First-principles data

crystal & space group & method & difference between the lowest direct and fundamental band gaps (E_dir − E_g) in DD-r2SCANH [eV] \\
\hline
Be3WN4 & I-42m & DD-r2SCANH with spin-orbit coupling & 0.16 \\
CsI2Br & R3m & DD-r2SCANH with spin-orbit coupling & 0.30 \\
K2PtP2 & Cmcm & DD-r2SCANH with spin-orbit coupling & 0.09 \\
cotunnite-type ZrO2 & Pnma & DD-r2SCANH with spin-orbit coupling & 0.00 \\
Zr3GeO8 & I-42m & DD-r2SCANH with spin-orbit coupling & 0.19 \\
NbMoO5(OH) & P2_1 & DD-r2SCANH with spin-orbit coupling & 0.12 \\
LiCdBSe3 & Cc & DD-r2SCANH with spin-orbit coupling & 0.12 \\
BaCeF6 & R-3 & DD-r2SCANH with spin-orbit coupling & 0.00 \\
CsNaPbF6 & F-43m & DD-r2SCANH with spin-orbit coupling & 0.00 \\
tetragonal scheelite BiVO4 & I4_1/a & DD-r2SCANH with spin-orbit coupling & 0.09 \\
CaTa2O6 & P-31m & DD-r2SCANH with spin-orbit coupling & 0.02 \\
M'-LuTaO4 & - & DD-r2SCANH with spin-orbit coupling & 0.32 \\
BaSrTi2O6 & R3m & DD-r2SCANH with spin-orbit coupling & 0.00 \\
GaGeSiAs & R3m & DD-r2SCANH with spin-orbit coupling & 0.00 \\
Ca2TiO4 & Pmc21 & DD-r2SCANH & 0.00 \\
NaInSnTe4 & I-4 & DD-r2SCANH with spin-orbit coupling & 0.36 \\